Simulation summary

Calculations on MoRhIr2 in Amm2 with r²SCAN yield a heat of formation of -0.34 eV atom⁻¹. With r2SCAN+U, we obtain for Cr2MgCuBa2F14 in C2/c, #15 a NN Cr–F separation of 1.89 Å, a NN Cu–F separation of 1.91 Å, a NN Mg–F separation of 2.07 Å and a NN Ba–F separation of 2.64 Å. Calculations on V2CrO6 in C2/m, #12 with r2SCAN+U yield a Fermi-level DOS projected onto Cr 3d orbitals (per eV per Cr atom) of 0.18, a Fermi-level DOS projected onto V 3d orbitals (per eV per V atom) of 0.64 and a Fermi-level DOS projected onto O 2p orbitals (per eV per O atom) of 0.075. With r²SCAN, we obtain for BiHf2P in R3m, #160 a P 3p electron count per atom (filled states) of 3.7 and an occupied P 3p band centre relative to EF of -4.77 eV.